Computed values

[r2SCAN+rVV10] surface-hydroxylated m-HfO2(001) (7.6 OH_br/nm²), surface O atom (bonded to 2 Hf, and to N of the adsorbate; accepting an H bond from O; 0.2 Å below the adsorbate-free surface's top heavy atom) beside reacted NF3 (split into NO (with O from the slab, on O) and 3 × F (on Hf)), adsorbed at an areal density of 0.95/nm² (remark: other products may be lower): min. O-Hf bond distance = 2.20 Å, length of the longest oxygen–hafnium bond = 2.21 Å, surface–adsorbate O–N bond length = 1.56 Å, H-to-acceptor distance in the hydrogen bond received from oxygen = 1.72 Å